With SevenNet-l3i5 (machine-learned potential), we obtain for NbRu₂V₃ (No. 123) a bulk modulus B0 of 245 GPa.
With DFT (r2SCAN), we obtain for ordered Sr₀.₅Ca₀.₅Se₂ (No. 125) an effective mass of electrons of 0.43 mₑ.
With PBEsol+D3(BJ), we obtain for Cu₂GeS₃ (No. 44) (pressure: 2.5 GPa) a DOS within ~0.2 eV of EF of 0.076 states/eV per atom.
With hybrid DFT (HSE06), we obtain for CGaTi₃ (No. 221) (remark: without LO-TO splitting) a maximum zone-center phonon frequency (no LO-TO splitting) of 727 cm⁻¹.
With SCAN, we obtain for BaCaFeO₆Sr (No. 216) (remark: doubtful: it includes the strain energy of another functional's geometry) a formation energy per atom of -2.45 eV/atom.
Calculations on Al₅CoMn₄ (No. 123) with vdW-DF-C09 yield a DOS within ~0.2 eV of EF of 0.475 states/eV per atom, a spin polarization near EF of -27.39 % and a maximum local spin moment of 2.155 μB.
With hybrid DFT (HSE06), we obtain for Hf₂PdSbTi₄ (No. 6) a calculated Eg of 0.00 eV.
With hybrid DFT (HSE06), we obtain for W3Sn (Pm-3n) a mean atomic volume of 16.6 Å^3/atom.
Calculations on Ba₂CuPt₃Sn₄ (No. 115) ([001] axis strained by +4.5%, remaining dimensions unchanged) with r²SCAN+SOC yield a DOS within ~0.2 eV of EF of 0.500 states/eV per atom.
Calculations on CoFe₃Ni₄ (No. 123) ([100]–[001] shear strain: +3%) with DFT (r2SCAN) yield a DOS within ~0.2 eV of EF of 0.598 states/eV per atom, a spin polarization near EF of -59.40 % and a maximum local spin moment of 3.026 μB.
With DFT (LDA), we obtain for BeCd₄Te₅ (No. 82) a mean atomic volume of 29.9 Å^3/atom.
Calculations on Co₅In₂Ni (No. 160) ((10-10) biaxial strain, ε∥ = +2%, ε⊥ = 0) with DFT (r2SCAN) yield a DOS within ~0.2 eV of EF of 0.813 states/eV per atom, a spin polarization near EF of -58.16 %, a maximum local spin moment of 2.148 μB, an E_strain of 9.804 meV atom⁻¹ and a mean in-plane stress σ∥ (positive = tensile) of 5.442 GPa.
With DFT (LDA), we obtain for Co₃Fe₂MnNi₂ (No. 115) (remark: not the ground state; doubtful; without LO-TO splitting) a maximum zone-center phonon frequency (no LO-TO splitting) of 281 cm⁻¹.
Calculations on O₃S (No. 14) (biaxial ε∥ = +3%, (001) plane) with DD-RSH-CAM yield a calculated Eg of 10.66 eV.
With PET-OMat-S (machine-learned potential), we obtain for FePd₁₄Pt (No. 38) a mean atomic volume of 15.2 Å^3/atom.
With rev-vdW-DF2, we obtain for Bi₄S₃ (No. 166) a DOS within ~0.4 eV of EF of 0.175 states/eV per atom.
With DFT (PBEsol), we obtain for ordered Ga₀.₂Al₀.₈N (No. 87) (-1.5% strain applied along the [100] axis) a mean atomic volume of 8.5 Å^3/atom.
Calculations on AsCaCuF (No. 129) with MS1 yield a DOS within ~0.2 eV of EF of 0.300 states/eV per atom.
With MS0, we obtain for Co₃NiSi₆Ta₂ (No. 160) (pressure: 12 GPa) a DOS within ~0.4 eV of EF of 0.330 states/eV per atom.
With hybrid DFT (HSE06), we obtain for AuV (No. 11) (remark: doubtful: it includes the strain energy of another functional's geometry) a formation energy per atom of 0.01 eV/atom.
Calculations on Ga2AlP3 (C222) with PET-OMat-S (machine-learned potential) yield a mean atomic volume of 20.9 Å^3/atom.
Calculations on HfMnSb₂ (No. 164) with DFT (PBEsol) yield a net magnetic moment μ of 0.81 μB per atom.
With DFT (r2SCAN), we obtain for FeGe₂ (No. 12) a net magnetic moment μ of 0.36 μB per atom.
Calculations on Co₆Fe₅Mn (No. 65) with DFT (PBEsol) (remark: doubtful; without LO-TO splitting) yield a maximum zone-center phonon frequency (no LO-TO splitting) of 297 cm⁻¹.